Computed values

- bare monoclinic-phase ZrO2(-111), reaction Ti(NMe2)4 → Ti(NMe2)3* + NMe2* (dissociative adsorption), slab area 1.33 nm² per cell: r²SCAN+rVV10 (remark: charges from the smooth valence density) Σq_Bader over the gas-derived atoms at the TS 0.03 e, Bader net charge of the atoms supplied by the gas, with the products adsorbed 0.06 e
- fluorinated anatase TiO2(101) (5.2 terminal F nm⁻², 5.2 bridging F nm⁻²), etch step *TiF + HCl(g) → *TiF-Cl + H (on 1 O), where Cl is shared with Ti (HCl splitting its H-Cl bond), at a site with one Ti that starts bonded to O at 1.86, O at 1.93, O at 1.93, O at 1.96, O at 2.00 and F at 1.98 Å, 1.16 nm² cell: r²SCAN+rVV10 (remark: charges from the smooth valence density) transition-state Bader charge summed over all atoms of the incoming gas -0.01 e, total Bader charge Q of the gas-derived atoms in the adsorbed-product structure 0.17 e
- (101) surface of α-cristobalite SiO2 with a single-silanol density of 4.9 nm⁻², etch step (*O)3SiF + H2O(g) → (*O)2SiF(OH) + *OH (H2O breaking the Si-O back bond; biaxially strained by -4%), supercell cross-section 1.50 nm²: r²SCAN+rVV10 (remark: charges from the smooth valence density) transition-state Bader charge summed over all atoms of the incoming gas -0.06 e, total Bader charge Q of the gas-derived atoms in the adsorbed-product structure -0.11 e
- unpassivated β-Ga2O3 (010) surface, etch step CH3F(g) → CH3 (on 1 O) + F (on 2 Ga), with the surface's Ga-O parted (CH3F breaking its C-F bond), supercell cross-section 1.37 nm²: r²SCAN+rVV10 (remark: the surface is metastable, as it has a lower form; charges from the smooth valence density) transition-state Bader charge summed over all atoms of the incoming gas -0.08 e, total Bader charge Q of the gas-derived atoms in the adsorbed-product structure -0.15 e
- bare GaN(11-20), reaction B(C2H5)3(g) → B(C2H5)2* + C2H5* (dissociative adsorption; B(C2H5)2 goes to the N atom and C2H5 to the Ga atom) at two bonded surface atoms (bare Ga and bare N), slab area 1.14 nm² per cell: r²SCAN+rVV10 (remark: charges from the smooth valence density) Σq_Bader over the gas-derived atoms at the TS 0.21 e, Bader net charge of the atoms supplied by the gas, with the products adsorbed 0.39 e
- bare α-Al2O3(1-102), etch step *AlBr + HBr(g) → *AlBr-Br + H (on 1 O), where Br is shared with Al (HBr splitting its H-Br bond; once the site has reacted with 1 HBr), 1.22 nm² cell: r²SCAN+rVV10 (remark: charges from the smooth valence density) total Bader charge of the atoms that came from the gas (after the step, with any gaseous product gone) -0.11 e
- clean AlN(11-20), reaction Zn(C2H5)2(g) → ZnC2H5* + C2H5* (dissociative adsorption; ZnC2H5 goes to the N atom and C2H5 to the Al atom) at two bonded surface atoms (bare Al and bare N), 1.07 nm² cell: r²SCAN+rVV10 (remark: the path is probably at a poor site; charges from the smooth valence density) Bader net charge of the atoms supplied by the gas, with the products adsorbed -0.26 e
- bare bixbyite Y2O3(111), etch step *YBr + HBr(g) → *YBr-Br + H (on 1 O) (HBr splitting its H-Br bond; once the site has reacted with 1 HBr), 1.94 nm² cell: r²SCAN+rVV10 (remark: charges from the smooth valence density) total Bader charge Q of the gas-derived atoms in the adsorbed-product structure -0.10 e
- hexagonal La2O3, clean (0001) surface, etch step *LaBr2 + HBr(g) → *LaBr2-Br + H (on 1 O), where Br is shared with La (HBr splitting its H-Br bond; once the site has reacted with 2 HBr), supercell cross-section 1.20 nm²: r²SCAN+rVV10 (remark: charges from the smooth valence density) total Bader charge Q of the gas-derived atoms in the adsorbed-product structure -0.09 e